DFT results

| compound | space group | system | theory | remark | result |
|---|---|---|---|---|---|
| hexagonal La2O3 | P-3m1 | Y on La's site | r²SCAN with HSE06 band edges | r2SCAN misplaces the host's 4f levels; the carriers may be the host's own; a charge may not be stable; less sure for a partly filled d or f shell; the host's gap may be too narrow; the carriers probably lie mostly on the host's atoms | ε(2+/0) − E_v 0.82 eV; E_c − ε(2+/0) 4.47 eV |
| cubic cadmium sulfide | F-43m, no. 216 | As_S center | G0W0 from r²SCAN + r²SCAN relaxation energies | a charge may not be stable; may be too deep; not converged with the cell's size; not checked against measurements | ε(3+/2+) − E_v 0.54 eV |
| Se atom adsorbed on the surface of a freestanding 1T-HfSe2 monolayer | - | - | r²SCAN+rVV10 + SOC | such values missed their lab check | ε(2+/0) − E_v -0.66 eV; E_c − ε(2+/0) 1.44 eV; CTL (+2/0) w.r.t. vacuum -6.37 eV; ε(0/2-) − E_v 1.01 eV; E_c − ε(0/2-) -0.23 eV; CTL (0/-2) w.r.t. vacuum -4.70 eV |
| one Ca interstitial in FSG (SiOF) with 7% F | - | lowest-energy site per supercell, averaged over supercells | r²SCAN+rVV10 on r²SCAN geometries | not checked against measurements; the glass is a bond-switching model | ε(2+/0) − E_v 3.98 eV |
| h-boron nitride | - | Cl_N center | DD-RSH-CAM | a charge may not be stable | ε(2+/+) − E_v 2.90 eV; E_c − ε(2+/+) 3.83 eV; ε(+/0) − E_v 3.10 eV; E_c − ε(+/0) 3.63 eV |
| bixbyite indium oxide | Ia-3, no. 206 | H_i-O_i pair, lowest-energy configuration for each charge state | r2SCAN meta-GGA | not checked against measurements | ε(+/-) − E_v 1.08 eV; pressure coefficient of the (+1/-1) charge transition level with respect to the valence band edge 0 meV/GPa; pressure derivative of the (+1/-1) level depth below the conduction-band minimum 34 meV/GPa |
| C on Se's site in free-standing monolayer 1T-PtSe2 | - | - | r²SCAN+rVV10 | such values missed their lab check | ε(+/0) − E_v -0.23 eV; E_c − ε(+/0) 1.80 eV; CTL (+1/0) w.r.t. vacuum -6.18 eV; ε(0/-) − E_v 1.70 eV; E_c − ε(0/-) -0.13 eV; CTL (0/-1) w.r.t. vacuum -4.25 eV |
| 2H-tungsten diselenide | P6_3/mmc, no. 194 | Ni_W center | G0W0 from r²SCAN + r²SCAN+rVV10 relaxation energies | less sure for a partly filled d or f shell; a charge may not be stable; not converged with the cell's size; not checked against measurements | ε(-/2-) − E_v 1.35 eV |
| beta-silicon nitride | - | N_Si center, lowest-energy configuration for each charge state | DD-r²SCAN | not checked against measurements | ε(+/0) − E_v 1.65 eV; pressure coefficient of the (+1/0) charge transition level with respect to the valence band edge 34 meV/GPa; pressure derivative of the (+1/0) level depth below the conduction-band minimum -19 meV/GPa |
| alpha-alumina | R-3c, no. 167 | Al_i center, lowest-energy configuration for each charge state | DD-r²SCAN | not checked against measurements | ε(3+/+) − E_v 7.95 eV; pressure coefficient of the (+3/+1) charge transition level with respect to the valence band edge 27 meV/GPa; pressure derivative of the (+3/+1) level depth below the conduction-band minimum 24 meV/GPa |
| tetragonal lead titanate | P4mm, no. 99 | Ta_i center | G0W0 from r²SCAN + r²SCAN relaxation energies | a lower state may be missing; spin-orbit coupling matters here, and is left out; less sure for a partly filled d or f shell; an unsure finite-size correction; the host's gap is unsure; the guest may have taken a host atom's site; not converged with the cell's size; not checked against measurements | ε(5+/4+) − E_v 2.36 eV |
| β-gallium oxide | C2/m, no. 12 | W_i center | r²SCAN with HSE06 band edges | a lower state may be missing; spin-orbit coupling matters here, and is left out; less sure for a partly filled d or f shell; an unsure finite-size correction; the host's gap may be too narrow | ε(3+/2+) − E_v 3.38 eV; E_c − ε(3+/2+) 0.81 eV |